Calculated properties

MACE-MPA-0 (machine-learned potential) gives Sc4InN5 in R-3m a bulk modulus of 183 GPa.
PBEsol gives the (100) surface plane of FeB-type hafnium monosilicide in Pnma, orthorhombic (3.4 Å film) a work function of 3.24 eV.